Relaxed structures from a DFT study of the gas-phase silylation Ni(tmeda)Cl2 + SiH4 → Ni(tmeda)(SiH3)Cl + HCl; tmeda: tetramethylethylenediamine

They can include metastable forms and fragments. Learned potentials proposed many of the starting structures.

The products' complex (6 C, 2 Cl, 20 H, 2 N, 1 Ni and 1 Si atoms, triplet), relaxed in ωB97X-D3(BJ):
32
pbc="F F F"
Ni 0.746 -0.047 -0.889
C 0.358 -2.87 -0.027
H -0.315 -2.912 -0.892
H 0.067 -3.633 0.719
H 1.376 -3.083 -0.382
N 0.326 -1.521 0.564
C 1.267 -1.469 1.695
H 1.244 -0.481 2.169
H 1.016 -2.241 2.445
H 2.287 -1.638 1.327
C -1.042 -1.174 0.999
H -1.278 -1.649 1.968
H -1.743 -1.581 0.258
C -1.21 0.335 1.099
H -2.225 0.584 1.459
H -0.492 0.746 1.822
N -0.945 0.98 -0.202
C -2.066 0.784 -1.141
H -2.994 1.221 -0.729
H -1.823 1.273 -2.092
H -2.217 -0.282 -1.348
C -0.716 2.425 -0.025
H -1.628 2.92 0.356
H -0.441 2.865 -0.992
H 0.106 2.586 0.683
Cl 0.259 -1.048 -2.865
Cl 0.402 2.259 -3.675
Si 2.491 1.182 0.095
H 2.867 2.447 -0.611
H 0.385 0.952 -3.559
H 2.155 1.64 1.492
H 3.778 0.431 0.278
